Computed values

Si40O40N18C10H14 model of amorphous SiOCN with 11 at.% hydrogen, reaction Si-O + HBr → Si-Br + H-O of one molecule with one Si-O bond, for one 1.63 Å Si–O bond chosen for its low-energy transition state, attacked Si coordinated by 4 O, leaving O by 2 Si, Si–O–Si angle 144°
functional: r²SCAN+rVV10
remark: barely checked against measurements; the glass is a bond-switching model; probably about 0.2 eV too low, to judge by coupled cluster on molecules
barrier height ΔE‡ relative to the infinitely separated molecule and glass: 0.29 eV
reaction barrier measured from the molecule's most stable state beside the bond: 0.89 eV

amorphous HfSiO4 network, reaction Si-O + NH3 → Si-NH2 + H-O of one molecule with one Si-O bond, one bond selected for low product energy, r = 1.59 Å, CN(attacked Si) = 4 O, CN(leaving O) = 1 Si + 1 Hf, angle at the leaving atom 103°
functional: r²SCAN on r²SCAN+rVV10 geometries
remark: barely checked against measurements; a learned potential made the glass; probably about 0.2 eV too low, to judge by coupled cluster on molecules; the search is unsure in glasses with a metal; the highest of 2 saddles
barrier height ΔE‡ relative to the infinitely separated molecule and glass: 0.96 eV
reaction barrier measured from the molecule's most stable state beside the bond: 1.08 eV

non-crystalline SiOₓ of composition x = 1.5 (Si44O66 cell), reaction Si-O + HCl → Si-Cl + H-O of one molecule with one Si-O bond, cleavage of one 1.66 Å bond selected for a low-lying TS, attacked Si coordinated to 3 O and 1 Si, departing O to 2 Si, bond angle 121° at that O
functional: rev-vdW-DF2 on r²SCAN+rVV10 geometries
remark: barely checked against measurements; the glass is a bond-switching model; probably about 0.2 eV too low, to judge by coupled cluster on molecules; a higher saddle may lie on the way
barrier height ΔE‡ relative to the infinitely separated molecule and glass: 0.57 eV
reaction barrier measured from the molecule's most stable state beside the bond: 0.59 eV

α-cristobalite SiO2(101) with single silanols (one OH per surface Si) at 4.9 per nm², reaction O-AlMe(OiPr)* + OH → O-Al(OH)(OiPr)* + Me (ligand's substitution by a radical; following O-H* + AlMe2(OiPr) → O-AlMe(OiPr)* + CH4; the grafted Al is bonded to one O and one OH of the surface), 1.63 nm² simulation cell
functional: RPBE//r²SCAN+rVV10
remark: not checked against measurements; a barrierless path may exist; the saddle may be that of another motion
apparent activation energy (TS relative to the separated reactants): -1.05 eV
reverse activation energy from the adsorbed products: 0.93 eV

silicon-rich amorphous SiN:H network in which H makes up 13% of the atoms (Si52N56H16 cell), reaction Si-N + HBr → Si-Br + H-N of one molecule with one Si-N bond, Si bonded to 3 N and 1 Si is attacked and N bonded to 3 Si leaves, its back bonds at 103° and 113° to the one 1.78 Å bond chosen for a low TS
functional: PBE0-D3(BJ) on r²SCAN+rVV10 geometries
remark: barely checked against measurements; the glass is a bond-switching model; probably about 0.2 eV too low, to judge by coupled cluster on molecules; the attacked bond doesn't fully break
barrier height ΔE‡ relative to the infinitely separated molecule and glass: -0.41 eV

amorphous Ga2O3 network, reaction Ga-O + NH3 → Ga-NH2 + H-O of one molecule with one Ga-O bond, attack at the Ga of one GaO4 unit, 1.84 Å bond taken as typical, leaving O shared by 3 Ga at 114° and 114° to this bond
functional: r²SCAN on r²SCAN+rVV10 geometries
remark: barely checked against measurements; a learned potential made the glass; other bonds change too; probably about 0.2 eV too low, to judge by coupled cluster on molecules; the search is unsure in glasses with a metal; the attacked bond doesn't fully break; includes a lasting rearrangement of the glass
barrier height ΔE‡ relative to the infinitely separated molecule and glass: 2.83 eV

amorphous Si2N2O network, reaction Si-O + CH3OH → Si-OCH3 + H-O of one molecule with one Si-O bond, lowest located in a site search for this bond type
functional: rev-vdW-DF2 on r²SCAN+rVV10 geometries
remark: barely checked against measurements; a learned potential made the glass; probably about 0.2 eV too low, to judge by coupled cluster on molecules; the attacked bond doesn't fully break
barrier height ΔE‡ relative to the infinitely separated molecule and glass: 0.05 eV

amorphous GeS2 network, reaction S-S + HCl → S-Cl + H-S of one molecule with one S-S bond, at one 2.06 Å bond picked for a low transition state, with the attacked S bonded to 1 S and 1 Ge, and the leaving S to 2 S at an angle of 107° to the bond
functional: r²SCAN+rVV10
remark: barely checked against measurements; a learned potential made the glass; probably about 0.2 eV too low, to judge by coupled cluster on molecules; the highest of 3 saddles; a higher saddle may lie on the way
barrier height ΔE‡ relative to the infinitely separated molecule and glass: 1.07 eV
reaction barrier measured from the molecule's most stable state beside the bond: 1.23 eV

(0001) surface of β-Si3N4 terminated by NH2 (6.0 nm⁻²) and NH (6.0 nm⁻²), etch step (*N)2(*NH)Si(SH) + HF(g) + H2O(g) → (*N)2SiF(SH) + *NH2 + H2O(g) (HF breaking the Si-N back bond (to *NH), with H2O as the proton's relay), lateral cell size: 1.50 nm²
functional: r²SCAN+rVV10
remark: this method missed its lab check on barriers; a higher saddle may lie on the way; the path runs on past a lower adduct
E(TS) − E(separated reactants): 0.78 eV
reverse activation energy from an intermediate: 1.27 eV

amorphous InGaZnO4 network, reaction Zn-O + CH3OH → Zn-OCH3 + H-O of one molecule with one Zn-O bond, one scissile bond (1.97 Å, chosen for a low TS), attacked Zn center bound to 4 O, leaving-group O to 2 Zn and 2 In at 84°, 113° and 166° to the scissile bond
functional: r²SCAN on r²SCAN+rVV10 geometries
remark: barely checked against measurements; a learned potential made the glass; other bonds change too; probably about 0.2 eV too low, to judge by coupled cluster on molecules; the search is unsure in glasses with a metal; the highest of 2 saddles; a higher saddle may lie on the way
barrier height ΔE‡ relative to the infinitely separated molecule and glass: 1.33 eV

Si28B24N54C8H10 model of amorphous SiBCN with 8 at.% hydrogen, reaction Si-C + CH3OH → Si-OCH3 + H-C of one molecule with one Si-C bond, one representative site, d(Si–C) = 1.9 Å, attacked Si bound to 2 N + 2 C, leaving C to 2 B + 2 Si, ∠Si–C–X = 95°, 115°, 130°
functional: rev-vdW-DF2 on r²SCAN+rVV10 geometries
remark: barely checked against measurements; the glass is a bond-switching model; other bonds change too; this glass's gap and easiest reactions may be those of defects; probably about 0.2 eV too low, to judge by coupled cluster on molecules; the attacked bond doesn't fully break
barrier height ΔE‡ relative to the infinitely separated molecule and glass: 3.15 eV

Ge(100)-(2×1):Cl with one Cl on each dimer atom, etch step (*Ge)GeCl3 + Br(g) → *Ge• + GeBrCl3(g) (Br• breaking the last Ge-Ge back bond; once the site has reacted with 2 Cl2), in-plane supercell area: 1.28 nm2
functional: RPBE//r²SCAN+rVV10
remark: r2SCAN+rVV10 missed its lab check on barriers; includes the strain of a crowded layer; semilocal DFT tends to lower or remove radicals' barriers; without the halogen atom's spin-orbit coupling
energy of the transition state relative to the isolated reactants: 0.48 eV

hydroxylated monoclinic ZrO2(-111), with 2.3 terminal OH, 2.3 bridging OH and 2.3 H2O per nm², reaction O-H* + AlMe2(OiPr) → O-AlMe(OiPr)* + CH4 (first ligand exchange), 1.33 nm² cell
functional: r²SCAN+rVV10
remark: this method missed its lab check on barriers
apparent activation energy (TS relative to the separated reactants): -1.92 eV
reverse activation energy from the adsorbed products: 2.31 eV

amorphous Ta3N5, reaction Ta-N + NH3 → Ta-NH2 + H-N of one molecule with one Ta-N bond, mean over 2 typical bonds
functional: r²SCAN on r²SCAN+rVV10 geometries
remark: barely checked against measurements; a learned potential made the glass; probably about 0.2 eV too low, to judge by coupled cluster on molecules; the search is unsure in glasses with a metal; the molecule may have easier ways to react; at some sites the attacked bond doesn't fully break
barrier height ΔE‡ relative to the infinitely separated molecule and glass: 2.90 eV

amorphous GeSe2, reaction Se-Se + CH3OH → Se-OCH3 + H-Se of one molecule with one Se-Se bond, at one 2.35 Å bond picked as typical, with the attacked Se bonded to 1 Se and 1 Ge, and the leaving Se to 1 Se and 1 Ge at an angle of 100° to the bond
functional: r²SCAN on r²SCAN+rVV10 geometries
remark: barely checked against measurements; a learned potential made the glass; probably about 0.2 eV too low, to judge by coupled cluster on molecules; the highest of 2 saddles
barrier height ΔE‡ relative to the infinitely separated molecule and glass: 2.42 eV
reaction barrier measured from the molecule's most stable state beside the bond: 2.53 eV

porous OSG low-k dielectric (SiCOH) with Si:CH3 = 3:2 (represented by Si27C18O45H54), reaction Si-CH3 + H2S → Si-SH + CH4 of one molecule with one Si-CH3 bond, site selected for a low-lying product state, Si–C distance 1.84 Å, first shell of 3 O and 1 C for the attacked Si, 3 H and 1 Si for the leaving C, Si–C–neighbor angles 109°, 111°, 113°
functional: rev-vdW-DF2 on r²SCAN+rVV10 geometries
remark: barely checked against measurements; the glass is a bond-switching model; probably about 0.2 eV too low, to judge by coupled cluster on molecules
barrier height ΔE‡ relative to the infinitely separated molecule and glass: 2.53 eV
reaction barrier measured from the molecule's most stable state beside the bond: 2.84 eV

hydroxylated α-Al2O3(0001) surface with 15.3 nm⁻² of bridging OH, reaction O-H* + NbF5 → O-NbF4* + HF (first ligand exchange), computational cell spanning 1.37 nm^2
functional: HSE06-D3(BJ)//r²SCAN+rVV10
remark: r2SCAN+rVV10 missed its lab check on barriers
ΔE‡ relative to separated reactants: -1.12 eV
reverse activation energy relative to the adsorbed products: 1.12 eV
overall activation energy (maximum energy increase from any state to any later state, including desorption): 0.78 eV

Si22C22O33H66 supercell representing low-k OSG (SiCOH) with one terminal methyl per Si, reaction Si-CH3 + HBr → Si-Br + CH4 of one molecule with one Si-CH3 bond, site selected for a low-lying product state, Si–C distance 1.85 Å, first shell of 2 O and 2 C for the attacked Si, 3 H and 1 Si for the leaving C, Si–C–neighbor angles 111°, 111°, 112°
functional: PBE0-D3(BJ) on r²SCAN+rVV10 geometries
remark: barely checked against measurements; the glass is a bond-switching model; probably about 0.2 eV too low, to judge by coupled cluster on molecules
barrier height ΔE‡ relative to the infinitely separated molecule and glass: 1.13 eV
reaction barrier measured from the molecule's most stable state beside the bond: 1.48 eV

a-Si:H with C_H = 10 at.% (simulation cell: H12Si108), reaction Si-H + H2S → Si-SH + H2 of one molecule with one Si-H bond, typical single bond, r = 1.49 Å, attacked Si (1 H, 3 Si), leaving H (1 Si)
functional: r²SCAN on r²SCAN+rVV10 geometries
remark: barely checked against measurements; a learned potential made the glass; other bonds change too; some cells of the glass have a lower form; probably about 0.2 eV too low, to judge by coupled cluster on molecules
barrier height ΔE‡ relative to the infinitely separated molecule and glass: 2.35 eV

Si(110) surface with each topmost Si atom bonded to one F atom, etch step (*Si)(*SiF)2SiF + Cl(g) → (*Si)(*SiF)SiClF + *SiF• (Cl• breaking the Si-Si chain bond), lateral cell size: 1.25 nm²
functional: HSE06-D3(BJ)//r²SCAN+rVV10
remark: this method missed its lab check on barriers; a barrierless path may exist; a lower path may exist; any barrier to the etchant's arrival is left out; other bonds change too; semilocal DFT tends to lower or remove radicals' barriers; the saddle covers only a later part of the step; the saddle may be that of another motion; without the halogen atom's spin-orbit coupling
E(TS) − E(separated reactants): 0.15 eV

Si40C44H60 model of a-SiC:H at 42 at% H, reaction Si-C + H2S → Si-SH + H-C of one molecule with one Si-C bond, one scissile bond of 1.9 Å picked for a low-energy TS, attacked Si centre bearing 4 C, departing C bearing 4 Si at 84°, 104° and 136° to the scissile bond
functional: r²SCAN on r²SCAN+rVV10 geometries
remark: barely checked against measurements; the glass is a bond-switching model; probably about 0.2 eV too low, to judge by coupled cluster on molecules
barrier height ΔE‡ relative to the infinitely separated molecule and glass: 1.76 eV
reaction barrier measured from the molecule's most stable state beside the bond: 1.34 eV

fluorinated (111)-oriented slab of bixbyite In2O3 with 3.4 × 10¹⁴ fluorine atoms per cm², ligand transfer F* + SiBr4 → Br* + SiFBr3, which hands Br to a top In atom (originally bonded to 3 O and 3 F), in-plane supercell area: 1.78 nm2
functional: ωB97M-V//r²SCAN+rVV10
remark: r2SCAN+rVV10 missed its lab check on barriers; a higher saddle may lie on the way; a lower path may exist; the barrier may be largely the molecule's release from another site
energy of the transition state relative to the isolated reactants: 0.11 eV
reverse activation energy from the adsorbed products: 1.87 eV

LaF3(0001) facet, ligand transfer F* + SiF2Cl2 → Cl* + SiF3Cl, which hands Cl to a top La atom (originally bonded to 9 F), in-plane supercell area: 1.33 nm2
functional: r²SCAN+rVV10
remark: this method missed its lab check on barriers; a higher saddle may lie on the way; other bonds change too; the saddle covers only a later part of the step
energy of the transition state relative to the isolated reactants: -0.44 eV

amorphous Al3O3N network, reaction Al-O + HBr → Al-Br + H-O of one molecule with one Al-O bond, one representative 1.76 Å bond, attacked Al coordinated by 2 O and 2 N, leaving O by 3 Al at 93° and 137° to that bond
functional: r²SCAN on r²SCAN+rVV10 geometries
remark: barely checked against measurements; a learned potential made the glass; other bonds change too; probably about 0.2 eV too low, to judge by coupled cluster on molecules; the search is unsure in glasses with a metal; the attacked bond doesn't fully break
barrier height ΔE‡ relative to the infinitely separated molecule and glass: 5.13 eV
reaction barrier measured from the molecule's most stable state beside the bond: 0.19 eV